NiCuAl (Cmcm, No. 63), ε_biax = +2.4% in the (010) plane; r²SCAN; maximum first-shell Ni–neighbour separation r_max 3.140 Å; (010) out-of-plane strain -1.958 %
ScAu2Ga4 (R-3m, No. 166); PBEsol; lowest zone-center optical phonon frequency (negative if imaginary) 45.05 cm^-1
HfZr2S2Se4 (P3m1), +1.5% biaxial strain in the (0001) plane; PBE0; calculated smallest valence-to-conduction band gap at the same k-point 2.400 eV
AlB2-type MnB2 (P6/mmm), +1.5% uniaxial strain along [1-100]; PBEsol; density of states N(E) averaged over approximately E_F ± 0.4 eV 0.268 states/eV per atom; highest Gamma-point phonon wavenumber of the calculated cell 892.0 cm^-1; highest spin moment of any atom 2.142 μ_B; strain energy E_s 2.715 meV per atom; uniaxial stress σ (positive in tension) 7.866 GPa [experiment: unstrained MnB2 (P6/mmm): ordered moment = 2.6 μB (for Mn, 77 K)]